{"formula": "rhombohedral ordered Ga₀.₈Al₀.₂P", "sg": "R3m, rhombohedral", "case": "+2.4% biaxial strain in the (0001) plane", "xc": "PBEsol", "electron effective mass m* [m0]": 0.19}